Simulation summary

With DFT-PBEsol, we obtain for BeZn3Se2S2 (space group Cmm2) a hole mass (harmonic mean over directions) of 0.399 m_e, a shear modulus (Hill average) of 36.39 GPa, a Young's modulus (Hill average) of 93.99 GPa, a highest zone-centre vibration of the computed cell of 484.9 cm⁻¹, an energy of mixing from BeZn3Se4 and BeZn3S4 in the P-43m structure of 10.51 meV/atom and a Poisson's ratio (Hill average) of 0.291.
Calculations on Cu3AgNb4O12 (space group P1) with DFT-PBEsol yield a volume of 11.1 Å³ per atom.
Calculations on Li₂BeSiSe₄ (space group I4̄) with PET-OMat-S (machine-learned potential) yield an energy of formation of -0.87 eV per atom.
With rVV10, we obtain for Nb_Ta in TaWS₂Te₂ (space group P6̄m2) (25% Nb) (remark: doubtful: the cell isn't fully relaxed) a density of states within about 0.4 eV of the Fermi level of 0.666 states/eV per atom.
With r2SCANh, we obtain for P_Mo in tetragonal BaMoO₄ (1 in 4) a theoretical widest gap near the Fermi level of 3.790 eV, a theoretical gap between filled and empty levels of 0.912 eV, a net spin moment of the cell of 1 μB and a largest spin moment on one atom of 0.225 μB. Experiment gives undoped BaMoO4 (scheelite, I41/a) an optical gap of 4.3 eV (powder, solid-state synthesis at 900 C, crystallite size 154 nm, UV-Vis absorption).
Calculations on YRhSb (space group F4̄3m) with N12 (remark: without LO-TO splitting) yield a top optical phonon of 183 cm⁻¹.
With hybrid DFT (HSE06), we obtain for PtNi₄ (110) (space group I4/m) (8.0 Å film) a theoretical band gap of 0.00 eV.
Calculations on Bi_Cu in chalcopyrite CuInS₂ (space group I4̄2d) (1 in 8) with DFT (r2SCAN) yield a lattice constant a of 5.570 Å, a lattice constant c of 11.40 Å, a mean distance from the doped site to its 4 nearest neighbours of 2.790 Å and a change in volume per atom of 4.197 %.
With MS-PBEl, we obtain for Y_La in LaTiPO (space group P4/nmm) (1 in 8) (remark: doubtful: it includes the strain energy of another functional's geometry) a substitution energy of 0.12 eV.
With PET-OMAD-S (machine-learned potential), we obtain for neutral Va_Ta (next to 12 Pd) in Ta₃Pd₇Au₂ (space group I4/mmm) (24-atom cell, from the pure elements) a defect formation energy of 3.12 eV.
With TM, we obtain for ZrSnS₃Se (space group Cm) (remark: doubtful: it includes the strain energy of another functional's geometry) an energy of formation of -1.00 eV per atom.
With BEEF-vdW, we obtain for neutral Fe_Ga in Fe₆Ga₂B (space group P31m) (27-atom cell) a density of states within about 0.4 eV of the Fermi level of 0.720 states/eV per atom, a spin polarisation near the Fermi level of -39.85 %, a net spin moment of the cell of 43.48 μB and a largest spin moment on one atom of 2.611 μB.